Simulation summary

[r2SCAN+rVV10 with HSE06 band edges] Sb2S3 [P-1], F on S's site, site 2i at 0.06 0.09 0.38: transition level above valence band (+1/0) = 1.41 eV, transition level below conduction band (+1/0) = 1.03 eV, transition level above valence band (0/-1) = 1.60 eV, transition level below conduction band (0/-1) = 0.84 eV
[r2SCAN+U] BaCoP2O7 [P-1], (010) surface, ending in CoO2 over O: tensile surface stress averaged over directions = 0.5 N/m
[r2SCAN meta-GGA] hexagonal Au₂MgScSi₂ [P6̄m2], (0001) facet, outermost layer Mg, subsurface Au: work function = 3.24 eV
[r2SCAN meta-GGA] Co2GaAl [Fm-3m], (100) surface, ending in half a plane of GaAl over 2 Co: surface energy = 2.61 J/m2
[RPA+ on HSE06's orbitals] zinc-blende ZnS, Sbᵢ migration, singly positive (remark: this method missed its lab check): migration barrier (in all three dimensions) = 0.83 eV
[HSE06 hybrid DFT] tetragonal NbN [I4₁md], (1 0 1) facet, outermost layer N, subsurface Nb, from the bulk band edges: electron affinity = 3.80 eV
[r2SCAN meta-GGA] monoclinic Ca₂SiO₄ [P2₁/c], (0 1 1) facet, outermost layer CaO, subsurface Ca: filled surface states above valence top = 0.78 eV, empty surface states below conduction bottom = 0.81 eV, tensile surface stress averaged over directions = -0.8 N/m
[r2SCAN meta-GGA] tetragonal Cu₃Y₂Ca [P4/mmm], (1 0 0) facet, outermost layer half a layer of Cu, subsurface CaY₂: surface energy = 1.23 J/m2